First-principles data

## single CO molecule on freestanding graphene with a pore formed by removing two fused rings (ten carbons) and capping each of the 8 edge atoms with one H
transition-state theory on rev-vdW-DF2 on r²SCAN+rVV10 geometries results
remark: not checked against measurements; rough, by a factor of ten or more; no tunnelling
decadic logarithm of the sheet penetration rate (s⁻¹ per opening, from free gas at 1 bar, 25 °C): 2.4
decadic logarithm of the sheet penetration rate (s⁻¹ per opening, from free gas at 1 bar, 400 °C): 4.5